formula; space group; theory; effective mass of electrons (16° from the normal to the a–c plane) [m_0]; effective mass of electrons at an angle of 14° to the crystallographic a axis [m_0]; electron effective mass at 7° from c* [m_0]
KZn₂(HPO₄)(PO₄); P1̄; DFT (r2SCAN); 0.51; 0.54; 0.59